Calculated properties

| formula | symmetry | method | computed band gap [eV] |
|---|---|---|---|
| tetragonal Y2Sn | P4/nmm | HSE06 | 0.00 |